{"formula": "LaZnPt4", "sg": "Cmmm", "xc": "GGA-PBEsol", "mean nearest-neighbour (NN) distance of platinum for a coordination number of 6 [angstrom]": 2.677}
{"formula": "HfPtTe4", "sg": "C2/m", "xc": "PBE+D3(BJ)", "mean nearest-neighbour (NN) distance of platinum for a coordination number of 6 [angstrom]": 2.747, "mean nearest-neighbour (NN) distance of hafnium for a coordination number of 6 [angstrom]": 2.855}